With LDA (VWN), we obtain for PbTaNO2 [P4/mmm] an orientationally averaged effective hole mass (harmonic average) of 0.312 mₑ.

With rVV10, we obtain for C32H30O8S2 [P-1] (at 2 GPa) (remark: doubtful) an orientationally averaged effective hole mass (harmonic average) of 5.904 mₑ.

Calculations on C20H10N2 [P-1] (at 1.5 GPa) with rVV10 (remark: doubtful: two programs disagree under rVV10) yield an orientationally averaged effective hole mass (harmonic average) of 2.662 mₑ.

With r²SCAN+rVV10, we obtain for LiLuRhSb [F-43m] (on the lattice of LiScRhSb) an orientationally averaged effective hole mass (harmonic average) of 0.270 mₑ.

Calculations on Ag2Se2SnTe2Zn [C2] with mBJ yield an orientationally averaged effective hole mass (harmonic average) of 0.276 mₑ.

Calculations on Al2O5Ti [Pnnm] (at 20 GPa) with DFT-r2SCAN (remark: doubtful) yield an orientationally averaged effective hole mass (harmonic average) of 2.932 mₑ.

Calculations on KO2Yb [R-3m] with SCAN+rVV10 (remark: 4f levels left out) yield an orientationally averaged effective hole mass (harmonic average) of 0.952 mₑ.

With DFT-HSE06, we obtain for Ag2MgO4Si [I-4] (remark: doubtful) an orientationally averaged effective hole mass (harmonic average) of 2.155 mₑ.

Calculations on LiNaO4PTl [I-4] with DFT (LDA) (remark: doubtful) yield an orientationally averaged effective hole mass (harmonic average) of 0.896 mₑ.

As measured, TeZn (zincblende, F-43m) has a hole mass of 0.68 m_e (300 K). Calculations on TeZn [R-3m] with mTASK yield an orientationally averaged effective hole mass (harmonic average) of 0.406 mₑ.

With GLLB-SC, we obtain for Br4Na2Zn [Cmmm] (+2% biaxial strain in the (001) plane) (remark: doubtful) an orientationally averaged effective hole mass (harmonic average) of 1.366 mₑ.

With r²SCAN+D3(BJ), we obtain for BiBrPo [P3m1] an orientationally averaged effective hole mass (harmonic average) of 0.819 mₑ and a median optical excitation energy of 3.338 eV.